First-principles data

When the reaction O-H* + HfI4 → O-HfI3* + HI on amorphous SiO$_{2}$ with 4.1×10¹⁴ OH/cm² (1.45 nm² cell, gas at 10 Pa) is calculated with transition-state theory on optB88-vdW//r²SCAN+rVV10 (remark: r2SCAN+rVV10 missed its lab check on sticking probabilities; one patch of a glass that a learned potential made; the adsorbed and transition states count from slightly different forms of the surface; the slab has a lower form), the common logarithm of the net per-site reaction rate in s⁻¹ at 150 °C, competition from other reactions ignored is 4.0, the common logarithm of the net per-site reaction rate in s⁻¹ at 250 °C, competition from other reactions ignored is 3.9, the common logarithm of the net per-site reaction rate in s⁻¹ at 350 °C, competition from other reactions ignored is 3.9 and the common logarithm of the net per-site reaction rate in s⁻¹ at 450 °C, competition from other reactions ignored is 3.9.
We ran transition-state theory on rev-vdW-DF2//r²SCAN+rVV10 on the reaction SiMe2(nOct)(NMe2) → SiMe2(nOct)* + NMe2* (SiMe2(nOct)(NMe2) = (dimethylamino)dimethyl(octyl)silane) on amorphous Al$_{2}$O$_{3}$ with 7.2×10¹⁴ OH/cm² (2.22 nm² cell, gas at 10 Pa) (remark: this method missed its lab check on sticking probabilities; a lower path may exist; crowded by its periodic images; one patch of a glass that a learned potential made; other bonds change too; the product can fall back, so it assumes a further step that takes 1 s; the slab has a lower form; with estimated vibrations) and found that its common logarithm of the net per-site reaction rate in s⁻¹ at 150 °C, competition from other reactions ignored is -13.0, its common logarithm of the net per-site reaction rate in s⁻¹ at 250 °C, competition from other reactions ignored is -13.1, its common logarithm of the net per-site reaction rate in s⁻¹ at 350 °C, competition from other reactions ignored is -14.0 and its common logarithm of the net per-site reaction rate in s⁻¹ at 450 °C, competition from other reactions ignored is -14.6.
We ran transition-state theory on rev-vdW-DF2//r²SCAN+rVV10 on the reaction [C4H9S]* + HfI4 → I* + [C4H9S]HfI3 at a full inhibitor layer of butanethiol (bound by BuSH + OH* → C4H9S* + H2O; 3.3 per nm²) on amorphous HfO$_{2}$ with 6.7×10¹⁴ OH/cm² (1.19 nm² cell, gas at 10 Pa) (remark: not checked against measurements; from a constrained structure, not a true saddle; in the adsorbed product the ligand only bridges to the surface; one patch of a glass that a learned potential made; with estimated vibrations) and found that its common logarithm of the net per-site reaction rate in s⁻¹ at 150 °C, competition from other reactions ignored is 2.2, its common logarithm of the net per-site reaction rate in s⁻¹ at 250 °C, competition from other reactions ignored is 1.4 and its common logarithm of the net per-site reaction rate in s⁻¹ at 350 °C, competition from other reactions ignored is 0.8.
When the reaction O-H* + butanal → O-(butanal·H)* on β-Si$_{3}$N$_{4}$(0001) with 6.0 × 10¹⁴ cm⁻² OH and 6.0 × 10¹⁴ cm⁻² NH (1.50 nm² cell, gas at 10 Pa) is calculated with transition-state theory on optB88-vdW//r²SCAN+rVV10 (remark: r2SCAN+rVV10 missed its lab check on sticking probabilities; an unconfirmed saddle; the product can fall back, so it assumes a further step that takes 1 s; the slab has a lower form; with estimated vibrations), the common logarithm of the net per-site reaction rate in s⁻¹ at 150 °C, competition from other reactions ignored is -5.9, the common logarithm of the net per-site reaction rate in s⁻¹ at 250 °C, competition from other reactions ignored is -7.6, the common logarithm of the net per-site reaction rate in s⁻¹ at 350 °C, competition from other reactions ignored is -8.7 and the common logarithm of the net per-site reaction rate in s⁻¹ at 450 °C, competition from other reactions ignored is -9.5.
We ran transition-state theory on r²SCAN+rVV10 on the reaction [C4H12NSi]* + Zr(NMe2)4 → NMe2* + [C4H12NSi]Zr(NMe2)3* (Zr(NMe2)4 = tetrakis(dimethylamido)zirconium) at a full inhibitor layer of bis(dimethylamino)dimethylsilane (bound by SiMe2(NMe2)2 → SiC4H12N* + C2H6N*; 1.3 per nm²) on bare (110) face of tungsten (1.48 nm² cell, gas at 10 Pa) (remark: not checked against measurements; from a constrained structure, not a true saddle; the final products' energy is unknown; with estimated vibrations) and found that its common logarithm of the net per-site reaction rate in s⁻¹ at 150 °C, competition from other reactions ignored is -31.7, its common logarithm of the net per-site reaction rate in s⁻¹ at 250 °C, competition from other reactions ignored is -27.0 and its common logarithm of the net per-site reaction rate in s⁻¹ at 350 °C, competition from other reactions ignored is -23.8.
We ran transition-state theory on rev-vdW-DF2//r²SCAN+rVV10 on the reaction [C6H18NSi2]* + Ru(EtCp)2 → EtCp* + [C6H18NSi2]Ru(EtCp)* (Ru(EtCp)2 = bis(ethylcyclopentadienyl)ruthenium) at a full inhibitor layer of hexamethyldisilazane (bound by SiMe3(NHSiMe3) → Si2C6H18N* + ½ H2; 1.7 per nm²), less one molecule per cell, on clean (100)-oriented TiN surface (1.78 nm² cell, gas at 10 Pa) (remark: not checked against measurements; from a constrained structure, not a true saddle; its electronic state is in doubt; the final products' energy is unknown; with estimated vibrations) and found that its common logarithm of the net per-site reaction rate in s⁻¹ at 150 °C, competition from other reactions ignored is -28.0, its common logarithm of the net per-site reaction rate in s⁻¹ at 250 °C, competition from other reactions ignored is -22.8 and its common logarithm of the net per-site reaction rate in s⁻¹ at 350 °C, competition from other reactions ignored is -19.3.
When the reaction Ru(tmm)(CO)3 → C7H5O3Ru* + H* (by C-H scission; Ru(tmm)(CO)3 = tricarbonyl(trimethylenemethane)ruthenium) at a full inhibitor layer of (dimethylamino)trimethylsilane (bound by SiMe3(NMe2) → SiC5H14N* + ½ H2; 1.9 per nm²) on bare (0001) face of ruthenium (1.57 nm² cell, gas at 10 Pa) is calculated with transition-state theory on rev-vdW-DF2//r²SCAN+rVV10 (remark: not checked against measurements; from a constrained structure, not a true saddle; the inhibitors move aside, over an unknown barrier; the rate leaves out the wait in a deeper state, so may be far too fast; the top may be a constrained point on the way into the layer; with estimated vibrations), the common logarithm of the net per-site reaction rate in s⁻¹ at 150 °C, competition from other reactions ignored is -16.6, the common logarithm of the net per-site reaction rate in s⁻¹ at 250 °C, competition from other reactions ignored is -13.7 and the common logarithm of the net per-site reaction rate in s⁻¹ at 350 °C, competition from other reactions ignored is -11.7.
We ran transition-state theory on r²SCAN+rVV10 on the reaction [C2H5O]* + Hf(NMe2)4 → NMe2* + [C2H5O]Hf(NMe2)3 (Hf(NMe2)4 = tetrakis(dimethylamido)hafnium) at a full inhibitor layer of ethanol (bound by EtOH + OH* → C2H5O* + H2O; 4.1 per nm²), less one molecule per cell, on amorphous TiO$_{2}$ with 4.1×10¹⁴ OH/cm² (1.46 nm² cell, gas at 10 Pa) (remark: not checked against measurements; a higher saddle may lie on the way; in the adsorbed product the ligand only bridges to the surface; no saddle was found; one patch of a glass that a learned potential made; the products lie above the transition state; with estimated vibrations) and found that its common logarithm of the net per-site reaction rate in s⁻¹ at 150 °C, competition from other reactions ignored is 1.6, its common logarithm of the net per-site reaction rate in s⁻¹ at 250 °C, competition from other reactions ignored is 3.0 and its common logarithm of the net per-site reaction rate in s⁻¹ at 350 °C, competition from other reactions ignored is 3.0.
We ran transition-state theory on rev-vdW-DF2//r²SCAN+rVV10 on the reaction Ru(tmm)(CO)3 → Ru(tmm)(CO)2* + CO (Ru(tmm)(CO)3 = tricarbonyl(trimethylenemethane)ruthenium) at a full inhibitor layer of butanethiol (bound by BuSH + OH* → C4H9S* + H2O; 3.1 per nm²), less one molecule per cell, on amorphous Ta$_{2}$O$_{5}$ with 4.7×10¹⁴ OH/cm² (1.27 nm² cell, gas at 10 Pa) (remark: not checked against measurements; an unconfirmed saddle; one patch of a glass that a learned potential made; the slab has a lower form; with estimated vibrations) and found that its common logarithm of the net per-site reaction rate in s⁻¹ at 150 °C, competition from other reactions ignored is -16.7, its common logarithm of the net per-site reaction rate in s⁻¹ at 250 °C, competition from other reactions ignored is -13.7 and its common logarithm of the net per-site reaction rate in s⁻¹ at 350 °C, competition from other reactions ignored is -11.6.
When the reaction benzotriazole → C6H4N3* + H* (by C-H scission) on bare (111) face of copper (0.88 nm² cell, gas at 10 Pa) is calculated with transition-state theory on optB88-vdW//r²SCAN+rVV10 (remark: r2SCAN+rVV10 missed its lab check on sticking probabilities; assumes that the H is carried off; with estimated vibrations), the common logarithm of the net per-site reaction rate in s⁻¹ at 150 °C, competition from other reactions ignored is -3.5, the common logarithm of the net per-site reaction rate in s⁻¹ at 250 °C, competition from other reactions ignored is -2.9, the common logarithm of the net per-site reaction rate in s⁻¹ at 350 °C, competition from other reactions ignored is -2.5 and the common logarithm of the net per-site reaction rate in s⁻¹ at 450 °C, competition from other reactions ignored is -2.1.
When the reaction Mo(NMe2)4 → Mo(NMe2)3* + NMe2* (Mo(NMe2)4 = tetrakis(dimethylamido)molybdenum) at a full inhibitor layer of aniline (bound by aniline → C6H6N* + ½ H2; 2.6 per nm²), less one molecule per cell, on bare (110) face of molybdenum (1.54 nm² cell, gas at 10 Pa) is calculated with transition-state theory on optB88-vdW//r²SCAN+rVV10 (remark: not checked against measurements; an unconfirmed saddle; its electronic state is in doubt; the product can fall back, so it assumes a further step that takes 1 s; with estimated vibrations), the common logarithm of the net per-site reaction rate in s⁻¹ at 150 °C, competition from other reactions ignored is -10.3, the common logarithm of the net per-site reaction rate in s⁻¹ at 250 °C, competition from other reactions ignored is -11.6 and the common logarithm of the net per-site reaction rate in s⁻¹ at 350 °C, competition from other reactions ignored is -12.5.
We ran transition-state theory on r²SCAN+rVV10 on the reaction SnCl4 → SnCl3* + Cl* (opening one of the surface's Si-Si bonds) on Si(100)-2×1:Cl, with a single Cl on every dimer atom (1.18 nm² cell, gas at 10 Pa) (remark: this method missed its lab check on sticking probabilities; a lower path may exist; its electronic state is in doubt; the product can fall back, so it assumes a further step that takes 1 s) and found that its common logarithm of the net per-site reaction rate in s⁻¹ at 150 °C, competition from other reactions ignored is -29.0, its common logarithm of the net per-site reaction rate in s⁻¹ at 250 °C, competition from other reactions ignored is -25.8, its common logarithm of the net per-site reaction rate in s⁻¹ at 350 °C, competition from other reactions ignored is -23.7 and its common logarithm of the net per-site reaction rate in s⁻¹ at 450 °C, competition from other reactions ignored is -22.1.